When [Fe(H₃SiO₄)(OH)(H₂O)₄]⁰(aq) (octahedral, quintet, ligand bound by 1 O, protonated at O ×3; ligand, in any protonation state: silicate) is calculated with B3LYP-D4/C-PCM with 12 explicit outer waters, the ⟨r(Fe–O_lig)⟩ is 2.134 Å, the average Fe–O(hydroxide) bond length is 2.034 Å, the average Fe–OH₂ bond length is 2.252 Å, the number of H-bonds donated by the solute to the outer waters is 9 and the n_HB accepted from outer-shell waters is 7.